Formula  Case  Method  Remark  Result
gaseous Al(nBu)Cl2  name: butyldichloroaluminium  binary-encounter-Bethe (BEB) theory on Hartree-Fock orbitals with an ωB97M-V threshold  not checked against measurements  total electron-impact ionization cross section at the peak 18.9 Å²; incident electron energy at maximum ionization cross section 72 eV
clean NiAl(110) surface  surface Al atom (bonded to 6 Ni and 4 Al, and to Ga of the adsorbate; 0.1 Å above the adsorbate-free surface's top heavy atom) beside intact adsorbed GaEt3, areal coverage of 1.08 per square nanometer  PBEsol ΔSCF on r2SCAN+rVV10 geometries  its lab check passed, but had no case like this; its calibration, in a metal, may not carry over; at best metastable, as a reacted form is lower  aluminum 2p3/2 electron binding energy below the Fermi level after calibration against a single experimental peak 72.79 eV
single adatom of Ru on W(110) with one quarter of its top-layer sites taken by In  -  transition-state theory on r2SCAN+rVV10  not checked against measurements; the added element's arrangement is assumed; the prefactor is assumed, and may be tenfold off  atomic exchange rate per path, adatom with surface atom, at 25 °C 1.8e-23 s⁻¹; atomic exchange rate per path, adatom with surface atom, at 100 °C 2.1e-16 s⁻¹; atomic exchange rate per path, adatom with surface atom, at 250 °C 2.4e-08 s⁻¹; atomic exchange rate per path, adatom with surface atom, at 400 °C 0.00069 s⁻¹
originally bare rutile-type SnO2(110) slab with 2.3 O nm⁻² removed and 2 Cl added in place of each  1.29 nm^2 surface supercell  r2SCAN+rVV10  sensitive to the slab's thickness  back-bond scission count per cell 0.0
free-standing 2H-MoS2 monolayer containing Re_Mo beside V_S  -  r2SCAN+rVV10  not checked against measurements  pair binding energy (neutral pair from neutral constituents, positive if bound) 0.86 eV
Si-H scission by H2O (aq., Si(GeH3)2F-H cluster for SiGe)  associative reaction in pure water with 3 more waters included explicitly  ωB97M-V/SMD//B3LYP-D4  this method missed its lab check  Gibbs free energy of the reactant complex relative to the separated reactants at 25 °C 16.4 kJ mol⁻¹; Gibbs free energy of the intermediate (adduct) relative to the separated reactants at 25 °C 70.5 kJ mol⁻¹; G(TS2) − G(separated reactants) for the Si–H bond-breaking and H-transfer step at 25 °C 79.6 kJ mol⁻¹; free energy of the product complex with respect to the isolated reactants at 25 °C -64.8 kJ mol⁻¹
bare Mo(110)  reaction Ru(EtCp)2 → C14H17Ru* + H* (by C-H scission; Ru(EtCp)2 = bis(ethylcyclopentadienyl)ruthenium) at a full inhibitor layer of bis(dimethylamino)dimethylsilane (bound by SiMe2(NMe2)2 → SiC6H17N2* + ½ H2; 2.0 per nm²), less one molecule per cell,, 1.54 nm² cell, gas at 10 Pa  transition-state theory on rev-vdW-DF2//r2SCAN+rVV10  not checked against measurements; an unconfirmed saddle; assumes that the H is carried off; the inhibitors move aside, over an unknown barrier; with estimated vibrations  log10 of net reaction events per site per second at 150 °C, disregarding competing reactions 4.2; log10 of net reaction events per site per second at 250 °C, disregarding competing reactions 4.1; log10 of net reaction events per site per second at 350 °C, disregarding competing reactions 4.1
zirconium impurity at the CSL Σ9 (221)[1-10] symmetric tilt boundary in fcc copper  solute replacing Cu at 3.4 Å from the GB plane, coverage of 1 atom per 0.77 nm²  r2SCAN  this method missed its lab check  energy change on moving the solute from a substitutional site in bulk Cu to the segregation site -0.27 eV